Simulation summary

Task: estimate the r²SCAN result for an O atom (bonded to 1 In and 2 Ga; 2.90 Å from the defect) at an O vacancy holding one H (charge +1; as H on metal; the missing O was bonded to 2 In and 1 Ga; nearest metals Ga at 1.8 Å, In at 2.3 Å, In at 2.4 Å, Ga at 3.3 Å and In at 3.4 Å) in InGaZnO4 (amorphous, low density, 5.24 g/cm³) (remark: such values missed their lab check; a learned potential made the glass).
Answer: C_Q(¹⁷O) 4.45 MHz and asymmetry parameter of the nuclear quadrupole interaction 0.31